Calculated properties

According to r2SCAN + T-matrix and Boltzmann transport, C on Be's site in wurtzite BeO (space group P63mc) (charge -4, C relaxed off the site, like an interstitial beside a vacancy, no free-carrier scattering, 1e20 defects/cm³, 300 K, relaxation-time approximation) (remark: this method missed its lab check on dopants that give free carriers; the defect's scattering is probably a little low) has a ν at 50% cumulative κL of 7.0 THz and a phonon mean free path ℓ at which the normalised accumulated κ is 50% of 29 nm.
At the PBEsol (partly with r2SCAN force constants) + T-matrix and Boltzmann transport level, the Au_Al defect in alpha-aluminum(III) oxide (+2 charge state, 1 × 10²⁰ defects per cm³, at 300 K within the relaxation time approximation, excluding scattering by free carriers) (remark: the same calculation in r2SCAN missed its lab check on dopants that give free carriers; the defect's scattering is probably a little low; may not be converged in the phonon mesh) shows a ν at 50% cumulative κL of 4.9 THz and a phonon mean free path ℓ at which the normalised accumulated κ is 50% of 26 nm.
At the HSE06 (partly with r2SCAN force constants) + T-matrix and Boltzmann transport level, the Al_i defect in bixbyite diindium trioxide (+3 charge state, 1 × 10²⁰ defects per cm³, at 300 K within the relaxation time approximation, excluding scattering by free carriers) (remark: the same calculation in r2SCAN missed its lab check on dopants that give free carriers; the defect's scattering is probably a little low) shows a ν at 50% cumulative κL of 1.2 THz and a phonon mean free path ℓ at which the normalised accumulated κ is 50% of 160 nm.
At the HSE06 (partly with r2SCAN force constants) + T-matrix and Boltzmann transport level, the W_Si defect in 4H-carborundum (4H phase, silicon k position, q = +2, 1×10²⁶ defects/m³, 300 K, relaxation-time approx., no scattering by free electrons or holes) (remark: the same calculation in r2SCAN missed its lab check on dopants that give free carriers; the defect's scattering is probably a little low; from a small supercell, whose images affect the defect strongly) shows a ν at 50% cumulative κL of 2.7 THz and a phonon mean free path ℓ at which the normalised accumulated κ is 50% of 190 nm.
At the PBEsol (partly with r2SCAN force constants) + T-matrix and Boltzmann transport level, the Fe_Ge defect in zinc-blende GeSi (ordered cell, 1 × 10²⁰ defects per cm³, each with charge -1 and 1 unpaired spin, no phonon scattering by free carriers, BTE-RTA at 300 K) (remark: the same calculation in r2SCAN missed its lab check on dopants that give free carriers; leaves out scattering by the defect's spin or reorientation; rough, as its electronic state depends on the k-points; the real, disordered material conducts heat much less well) shows a ν at 50% cumulative κL of 2.5 THz and a phonon mean free path ℓ at which the normalised accumulated κ is 50% of 93 nm.
At the r2SCAN + T-matrix and Boltzmann transport level, the B_Ga defect in zinc-blende gallium(III) antimonide (1e20 neutral defects per cm³ at 300 K, in the relaxation time approximation) (remark: this method missed its lab check) shows a ν at 50% cumulative κL of 1.1 THz and a phonon mean free path ℓ at which the normalised accumulated κ is 50% of 580 nm.
According to PBEsol (partly with r2SCAN force constants) + T-matrix and Boltzmann transport, the Si_i defect in boron nitride (BN) (space group F-43m) (1e20 neutral defects per cm³ at 300 K, in the relaxation time approximation) (remark: the same calculation in r2SCAN missed its lab check; from a small supercell, whose images affect the defect strongly) has a ν at 50% cumulative κL of 9.1 THz and a phonon mean free path ℓ at which the normalised accumulated κ is 50% of 78 nm.
According to PBEsol (partly with r2SCAN force constants) + T-matrix and Boltzmann transport, Hf on Ga's site in ZnInGaO4 (space group R3m) (ordered model, charge +1, no free-carrier scattering, 1e20 defects/cm³, 300 K, relaxation-time approximation) (remark: the same calculation in r2SCAN missed its lab check on dopants that give free carriers; the defect's scattering is probably a little low; the real, disordered material conducts heat much less well) has a ν at 50% cumulative κL of 1.4 THz and a phonon mean free path ℓ at which the normalised accumulated κ is 50% of 210 nm.
At the r2SCAN + T-matrix and Boltzmann transport level, the B_Al defect in zinc-blende aluminum monophosphide (1e20 neutral defects per cm³ at 300 K, in the relaxation time approximation) (remark: this method missed its lab check) shows a ν at 50% cumulative κL of 2.5 THz and a phonon mean free path ℓ at which the normalised accumulated κ is 50% of 350 nm.
According to r2SCAN + T-matrix and Boltzmann transport, the H_P defect in zinc-blende gallium monophosphide (q = 0, H displaced into an interstitial–vacancy-like geometry, n_def = 1 × 10²⁰ cm⁻³, T = 300 K, BTE-RTA) (remark: this method missed its lab check) has a ν at 50% cumulative κL of 1.2 THz and a phonon mean free path ℓ at which the normalised accumulated κ is 50% of 710 nm.
According to HSE06 (partly with r2SCAN force constants) + T-matrix and Boltzmann transport, the H_i defect in β-gallium sesquioxide (+1 charge state, 1 × 10²⁰ defects per cm³, at 300 K within the relaxation time approximation, excluding scattering by free carriers) (remark: the same calculation in r2SCAN missed its lab check on dopants that give free carriers; the defect's scattering is probably a little low) has a ν at 50% cumulative κL of 2.2 THz and a phonon mean free path ℓ at which the normalised accumulated κ is 50% of 77 nm.
At the HSE06 (partly with r2SCAN force constants) + T-matrix and Boltzmann transport level, Bi on Al's site in wurtzite AlN (space group P63mc) (charge +2, no free-carrier scattering, 1e20 defects/cm³, 300 K, relaxation-time approximation) (remark: the same calculation in r2SCAN missed its lab check on dopants that give free carriers; the defect's scattering is probably a little low; from a small supercell, whose images affect the defect strongly) shows a ν at 50% cumulative κL of 6.8 THz and a phonon mean free path ℓ at which the normalised accumulated κ is 50% of 49 nm.
According to PBEsol (partly with r2SCAN force constants) + T-matrix and Boltzmann transport, interstitial Li in zinc-blende InP (space group F-43m) (charge +1, no free-carrier scattering, 1e20 defects/cm³, 300 K, relaxation-time approximation) (remark: the same calculation in r2SCAN missed its lab check on dopants that give free carriers; the defect's scattering is probably a little low) has a ν at 50% cumulative κL of 1.3 THz and a phonon mean free path ℓ at which the normalised accumulated κ is 50% of 630 nm.
At the r2SCAN + T-matrix and Boltzmann transport level, the N_Sb defect in zinc-blende aluminium antimonide (1e20 neutral defects per cm³ at 300 K, in the relaxation time approximation) (remark: this method missed its lab check) shows a ν at 50% cumulative κL of 1.1 THz and a phonon mean free path ℓ at which the normalised accumulated κ is 50% of 630 nm.
According to HSE06 (partly with r2SCAN force constants) + T-matrix and Boltzmann transport, N on O's site in MgO (space group Fm-3m) (charge +1, 2 unpaired electrons, no free-carrier scattering, 1e20 defects/cm³, 300 K, relaxation-time approximation) (remark: the same calculation in r2SCAN missed its lab check on dopants that give free carriers; the defect's scattering is probably a little low; leaves out scattering by the defect's spin or reorientation) has a ν at 50% cumulative κL of 6.1 THz and a phonon mean free path ℓ at which the normalised accumulated κ is 50% of 29 nm.
According to r2SCAN + T-matrix and Boltzmann transport, the Hf_Ga defect in hexagonal gallium mononitride (+1 charge state, 1 × 10²⁰ defects per cm³, at 300 K within the relaxation time approximation, excluding scattering by free carriers) (remark: this method missed its lab check on dopants that give free carriers; the defect's scattering is probably a little low) has a ν at 50% cumulative κL of 2.2 THz and a phonon mean free path ℓ at which the normalised accumulated κ is 50% of 310 nm.
At the r2SCAN + T-matrix and Boltzmann transport level, Ge on As's site in zinc-blende AlAs (space group F-43m) (charge -1, no free-carrier scattering, 1e20 defects/cm³, 300 K, relaxation-time approximation) (remark: this method missed its lab check on dopants that give free carriers; the defect's scattering is probably a little low; the change in the bonds probably reaches beyond the atoms calculated) shows a ν at 50% cumulative κL of 2.3 THz and a phonon mean free path ℓ at which the normalised accumulated κ is 50% of 390 nm.
According to r2SCAN + T-matrix and Boltzmann transport, the P_As defect in c-boron monoarsenide (1e20 neutral defects per cm³ at 300 K, in the relaxation time approximation) (remark: this method missed its lab check) has a ν at 50% cumulative κL of 3.9 THz and a phonon mean free path ℓ at which the normalised accumulated κ is 50% of 380 nm.
According to HSE06 (partly with r2SCAN force constants) + Boltzmann transport (3- and 4-phonon and isotope scattering), monoclinic hafnium(IV) oxide (T = 300 K, BTE-RTA) (remark: the host's anharmonic force constants fit less well than usual) has a ν at 10% cumulative κL of 0.72 THz, a ν at 50% cumulative κL of 2.3 THz and a ν at 90% cumulative κL of 7.1 THz.
At the r2SCAN + T-matrix and Boltzmann transport level, the Co_Si defect in diamond cubic elemental silicon (-1 charge state, 1 × 10²⁰ defects per cm³, at 300 K within the relaxation time approximation, excluding scattering by free carriers) (remark: this method missed its lab check on dopants that give free carriers; rough, as its electronic state depends on the k-points; its structure depends on the supercell's size) shows a ν at 50% cumulative κL of 1.7 THz and a phonon mean free path ℓ at which the normalised accumulated κ is 50% of 400 nm.
At the HSE06 (partly with r2SCAN force constants) + T-matrix and Boltzmann transport level, oxygen vacancies in B4 zinc monoxide (+2 charge state, 1 × 10²⁰ defects per cm³, at 300 K within the relaxation time approximation, excluding scattering by free carriers) (remark: the same calculation in r2SCAN missed its lab check on dopants that give free carriers; the defect's scattering is probably a little low; a lower structure may have been missed; this charge state may not be the stable one) shows a ν at 50% cumulative κL of 1.7 THz and a phonon mean free path ℓ at which the normalised accumulated κ is 50% of 150 nm.
At the HSE06 (partly with r2SCAN force constants) + T-matrix and Boltzmann transport level, Y on C's site in C (space group Fd-3m) (charge -1, no free-carrier scattering, 1e20 defects/cm³, 300 K, relaxation-time approximation) (remark: the same calculation in r2SCAN missed its lab check on dopants that give free carriers; from a small supercell, whose images affect the defect strongly) shows a ν at 50% cumulative κL of 11 THz and a phonon mean free path ℓ at which the normalised accumulated κ is 50% of 150 nm.
According to PBEsol (partly with r2SCAN force constants) + T-matrix and Boltzmann transport, the Er_Ga defect in zinc-blende gallium monoarsenide (1e20 neutral defects per cm³ at 300 K, in the relaxation time approximation) (remark: the same calculation in r2SCAN missed its lab check; from a small supercell, whose images affect the defect strongly) has a ν at 50% cumulative κL of 2.0 THz and a phonon mean free path ℓ at which the normalised accumulated κ is 50% of 81 nm.
According to PBEsol (partly with r2SCAN force constants) + T-matrix and Boltzmann transport, the F_P defect in zinc-blende boron monophosphide (neutral, F relaxed off-center, defect concentration 1 × 10²⁰ cm⁻³, 300 K, RTA) (remark: the same calculation in r2SCAN missed its lab check; from a small supercell, whose images affect the defect strongly) has a ν at 50% cumulative κL of 2.6 THz and a phonon mean free path ℓ at which the normalised accumulated κ is 50% of 870 nm.